Q: What does HSE06 hybrid DFT give for rhombohedral IrLa₆O₁₂ [R3̄, no. 148]?
A: The calculated least direct gap is 2.29 eV.

Q: What does r²SCAN, from the optical spectrum give for Y3MnCo8 [R3m]?
A: The plasma energy of the free electrons is 2.91 eV.